Calculated properties

crystal  space group  functional  result
Ag₂PtZrO₅  Pnma, no. 62  r²SCAN  formation enthalpy -1.52 eV per atom
PtSnO  P4/nmm, no. 129  r²SCAN+rVV10  formation enthalpy -1.00 eV per atom
YMn2CmO3Se2  C222  r²SCAN  formation enthalpy -2.44 eV per atom
Ba₂ZrTiO₆  Fm3̄m, no. 225  r²SCAN  bulk elastic modulus 172 GPa